BaPt3Si2 [P6/mmm] was studied in PET-OMat-S (machine-learned potential), where its elastic modulus C44 equals 38.69 GPa and its polycrystalline Poisson's ratio ν (Hill average) equals 0.389.
VTiTaO6 [P42nm] was studied in MS0, where its maximum local spin moment equals 1.793 μ_B.
NbCu5 [Cmmm] was studied in r2SCAN, where its cell volume per atom equals 13 A^3/atom.
Within r2SCAN, AuCu5Sn2 [I4/mmm] is found to have an electronic density of states near the Fermi level (within about 0.2 eV) of 0.294 states/eV per atom.
Within r2SCAN, Al3Cu2 [I4/mmm] (at p = 4 GPa) is found to have a cell length a of 2.717 Å, a unit cell dimension c of 18.26 Å, a calculated density of 5.125 g/cm3, an average distance from each atom to its closest neighbor of 2.563 Å and a mean distance between the Al site and its first-shell neighbors of 2.763 Å.
Sc2O2Te [P-3m1] was studied in PBEsol+SOC, where its electronic density of states near the Fermi level (within about 0.2 eV) equals 0.125 states/eV per atom.
Within r²SCAN0+SOC, Ga5PAsSb3 [R3m] (-0.8% biaxial strain in the (10-10) plane) is found to have a computed lowest direct bandgap of 0.699 eV, an E(ε) − E(0) of 1.597 meV/atom and a direction-averaged in-plane stress σip (positive for tension) of -1.250 GPa.
Within RPA@PBEsol, HfIr2Cu [P4/mmm] (remark: doubtful: it includes the strain energy of another functional's geometry) is found to have a formation energy per atom of -0.6 eV per atom.
Mg4RhPd [P4/mmm] was studied in PBEsol, where its lowest q = 0 optical phonon frequency ν_opt (minus sign if imaginary) equals 62.51 1/cm.
Within LDA, In4NPAs2 [R3m] (-1% uniaxial strain along [1-100]) is found to have an electronic density of states near the Fermi level (within about 0.2 eV) of 0.097 states/eV per atom, an E(ε) − E(0) of 0.521 meV/atom and a stress along the uniaxial loading direction (positive for tension) of -0.733 GPa.
Hg4ZnS4Se [R3m] was studied in PBEsol+D3(BJ), where its cell volume per atom equals 24 A^3/atom.
Cs2AgCl7 [I4/mmm] (under uniaxial strain of +0.8% in the [001] direction) was studied in MACE-MPA-0 (machine-learned potential), where its cell volume per atom equals 34 A^3/atom.